Computed values

formula, system, functional, remark, result
4H-CSi, "Pt interstitial defect (Ptᵢ), 4H polytype, charge +2, atom: Si with 3 C at 1.80 to 1.99 Å and 1 Pt at 2.19 Å, 2.2 Å from the defect", HSE06 ΔSCF on r2SCAN geometries, such values missed their lab check; the frozen core may make Si's shifts 10 to 20% too large, core-level Si 2p binding-energy shift (relative to the same site in the perfect crystal) 1.21 eV; core-level Si 2p binding-energy shift (relative to the mean over Si's sites in the perfect crystal) 1.19 eV
SiO2 on Si(001), Si atom (bonded to 1 O at 1.68 Å and 3 Si at 2.34 to 2.35 Å; 2.0 Å from the defect's centre; 0.7 Å into the Si from the interface) at a regular Si-Si bond with added H (charge +1; 0.1 Å into the Si from the interface) in a stack, r2SCAN ΔSCF on HSE06 geometries, "atoms' shifts narrowly missed their lab check; one small model of the interface; the passivant doesn't stay bonded at the defect; the named bond stays whole, and another breaks; the frozen core made Si's shifts 12% too large in test molecules", core-level Si 2p binding-energy shift (relative to the mean line inside the Si without the defect) 1.44 eV
(112̄0) 4H-SiC with a nitrided SiO₂ dielectric, Si atom (bonded to 4 O at 1.60 to 1.64 Å; 6.1 Å from the defect's centre; 3.5 Å into the amorphous SiO2 from the other interface) at interstitial H (charge +1; 3.1 Å into the amorphous SiO2 from the interface) in a stack, HSE06 ΔSCF, atoms' shifts narrowly missed their lab check; one small model of the interface; the frozen core made Si's shifts 12% too large in test molecules; includes this model's interface dipole, core-level Si 2p binding-energy shift (relative to the mean line inside the 4H-SiC without the defect) 3.38 eV